{"formula": "Ca₃Al₂GaSi₂TaO₁₄", "sg": "C2", "xc": "HSE", "atomic volume [Å3/atom]": 12.1}
{"formula": "RhP", "sg": "P63/mmc", "xc": "MACE-MPA-0 (machine-learned potential)", "atomic volume [Å3/atom]": 14.8}
{"formula": "ordered NaCd₀.₅Zn₁.₅Al₀.₅Ga₀.₅Te₄", "sg": "P1", "xc": "GGA-PBEsol", "atomic volume [Å3/atom]": 31.6}
{"formula": "Li₅TaO₅", "sg": "C2/m", "xc": "CAM-B3LYP", "atomic volume [Å3/atom]": 9.6}
{"formula": "LaAuZn", "sg": "P6̄m2", "xc": "GGA-PBEsol", "atomic volume [Å3/atom]": 22.3}
{"formula": "HfSc₃In₄", "sg": "I4/mmm", "xc": "HSE", "atomic volume [Å3/atom]": 22.1}
{"formula": "ordered In₀.₂Ga₀.₈As₀.₄Sb₀.₆", "sg": "R3m", "case": "+1.5% [0001] uniaxial strain", "xc": "GGA-PBEsol", "atomic volume [Å3/atom]": 27.5}
{"formula": "ordered MgZnSn₀.₅Ge₀.₅O₄", "sg": "C2/m", "xc": "rigid-ion Morse (force field)", "atomic volume [Å3/atom]": 10.9}
{"formula": "InAl₅Sb₆", "sg": "R3", "xc": "DFT-LDA", "atomic volume [Å3/atom]": 29.1}
{"formula": "InGaZnO₄", "sg": "R3m", "case": "-1% [0001] uniaxial strain", "xc": "PET-OMAD-S+D3(BJ) (machine-learned potential)", "atomic volume [Å3/atom]": 11.5}
{"formula": "SiGe3", "sg": "I-42d", "xc": "HSE", "atomic volume [Å3/atom]": 22.1}
{"formula": "GeZr₂O₆", "sg": "Cm", "xc": "SevenNet-l3i5 (machine-learned potential)", "atomic volume [Å3/atom]": 13.0}